Computed values

## low-density amorphous SiO₂, one NO molecule
transition-state theory on r2SCAN on r2SCAN+rVV10 geometries results
remark: not checked against measurements; the glass is a bond-switching model; the search can miss sites where the gas takes an electron or reacts; uncertain by an order of magnitude or more; a real film may be far more permeable; in some cells what the saddle joins is unconfirmed, or the top is approximate, as no saddle converged
common logarithm of the infinite-dilution permeability in mol m⁻¹ s⁻¹ Pa⁻¹ at T = 25 °C (median of 5 supercells): -14.0
common logarithm of the infinite-dilution permeability in mol m⁻¹ s⁻¹ Pa⁻¹ at T = 200 °C (median of 5 supercells): -13.9
common logarithm of the infinite-dilution permeability in mol m⁻¹ s⁻¹ Pa⁻¹ at T = 400 °C (median of 5 supercells): -13.8
common logarithm of the infinite-dilution permeability in mol m⁻¹ s⁻¹ Pa⁻¹ at T = 900 °C (median of 5 supercells): -13.5

## Zr₂Al₂O₇ (amorphous), one Ar atom, at one cell's bottleneck, in a ring of 4 Al, 1 Zr and 5 O atoms, centred 2.17 Å from the nearest atom of the undisturbed glass, closest contact Ar to O 2.39 Å
transition-state theory on r2SCAN+rVV10 results
remark: not checked against measurements; a learned potential made the glass; bonds of the glass change; a lower path may be missing; uncertain by an order of magnitude or more; a real film may be far more permeable
log10(P in mol/m/s/Pa) for the given cell, dilute-gas regime, 25 °C: -103.6
log10(P in mol/m/s/Pa) for the given cell, dilute-gas regime, 200 °C: -70.7
log10(P in mol/m/s/Pa) for the given cell, dilute-gas regime, 400 °C: -54.0

## Hf₂Si₂O₅N₂ (amorphous), one He atom
transition-state theory on rev-vdW-DF2 on r2SCAN+rVV10 geometries results
remark: not checked against measurements; a learned potential made the glass; uncertain by an order of magnitude or more; a real film may be far more permeable
common logarithm of the infinite-dilution permeability in mol m⁻¹ s⁻¹ Pa⁻¹ at T = 25 °C (median of 5 supercells): -29.6
common logarithm of the infinite-dilution permeability in mol m⁻¹ s⁻¹ Pa⁻¹ at T = 200 °C (median of 5 supercells): -23.6
common logarithm of the infinite-dilution permeability in mol m⁻¹ s⁻¹ Pa⁻¹ at T = 400 °C (median of 5 supercells): -20.5
common logarithm of the infinite-dilution permeability in mol m⁻¹ s⁻¹ Pa⁻¹ at T = 900 °C (median of 5 supercells): -17.5

## amorphous ZrSiO4, one N2 molecule
transition-state theory on rev-vdW-DF2 on r2SCAN+rVV10 geometries results
remark: not checked against measurements; a learned potential made the glass; uncertain by an order of magnitude or more; a real film may be far more permeable; in some cells what the saddle joins is unconfirmed, or the barrier is only a lower bound for its path
common logarithm of the infinite-dilution permeability in mol m⁻¹ s⁻¹ Pa⁻¹ at T = 25 °C (median of 5 supercells): -56.0
common logarithm of the infinite-dilution permeability in mol m⁻¹ s⁻¹ Pa⁻¹ at T = 200 °C (median of 5 supercells): -41.2
common logarithm of the infinite-dilution permeability in mol m⁻¹ s⁻¹ Pa⁻¹ at T = 400 °C (median of 5 supercells): -33.6
common logarithm of the infinite-dilution permeability in mol m⁻¹ s⁻¹ Pa⁻¹ at T = 900 °C (median of 5 supercells): -25.8

## TiSi₂O₆ (amorphous), one H2O molecule
transition-state theory on rev-vdW-DF2 on r2SCAN+rVV10 geometries results
remark: not checked against measurements; a learned potential made the glass; uncertain by an order of magnitude or more; a real film may be far more permeable; in some cells one of the path's saddles is unconfirmed, so the barrier may be too low, or a lower path may be missing
common logarithm of the infinite-dilution permeability in mol m⁻¹ s⁻¹ Pa⁻¹ at T = 200 °C (median of 5 supercells): -19.4
common logarithm of the infinite-dilution permeability in mol m⁻¹ s⁻¹ Pa⁻¹ at T = 400 °C (median of 5 supercells): -18.3
common logarithm of the infinite-dilution permeability in mol m⁻¹ s⁻¹ Pa⁻¹ at T = 900 °C (median of 5 supercells): -16.9

## Sc₂O₃ (amorphous), one Ne atom
transition-state theory on r2SCAN on r2SCAN+rVV10 geometries results
remark: not checked against measurements; a learned potential made the glass; uncertain by an order of magnitude or more; a real film may be far more permeable; in some cells one of the path's saddles is unconfirmed, so the barrier may be too low, or a lower path may be missing, or the gas only turns or shifts at the saddle
common logarithm of the infinite-dilution permeability in mol m⁻¹ s⁻¹ Pa⁻¹ at T = 25 °C (median of 5 supercells): -60.3
common logarithm of the infinite-dilution permeability in mol m⁻¹ s⁻¹ Pa⁻¹ at T = 200 °C (median of 5 supercells): -43.2
common logarithm of the infinite-dilution permeability in mol m⁻¹ s⁻¹ Pa⁻¹ at T = 400 °C (median of 5 supercells): -34.5

## silicon-rich hydrogenated amorphous silicon nitride (SiN:H) with 13% H (modelled as Si52N56H16), one Ar atom, at one cell's bottleneck, in a ring of 6 Si and 4 N atoms, centred 1.83 Å from the nearest atom of the undisturbed glass, closest contact Ar to N 2.42 Å
transition-state theory on r2SCAN+rVV10 results
remark: not checked against measurements; the glass is a bond-switching model; uncertain by an order of magnitude or more; a real film may be far more permeable
log10(P in mol/m/s/Pa) for the given cell, dilute-gas regime, 25 °C: -98.6
log10(P in mol/m/s/Pa) for the given cell, dilute-gas regime, 200 °C: -67.4
log10(P in mol/m/s/Pa) for the given cell, dilute-gas regime, 400 °C: -51.6

## MgSiO₃ (amorphous), one Ar atom, at one cell's bottleneck, in a ring of 3 Mg, 3 Si and 6 O atoms, centred 2.03 Å from the nearest atom of the undisturbed glass, closest contact Ar to O 2.60 Å
transition-state theory on r2SCAN+rVV10 results
remark: not checked against measurements; a learned potential made the glass; bonds of the glass change; one of the path's saddles is unconfirmed, so the barrier may be too low; a lower path may be missing; uncertain by an order of magnitude or more; a real film may be far more permeable
log10(P in mol/m/s/Pa) for the given cell, dilute-gas regime, 25 °C: -80.0
log10(P in mol/m/s/Pa) for the given cell, dilute-gas regime, 200 °C: -55.5
log10(P in mol/m/s/Pa) for the given cell, dilute-gas regime, 400 °C: -43.1
log10(P in mol/m/s/Pa) for the given cell, dilute-gas regime, 900 °C: -30.5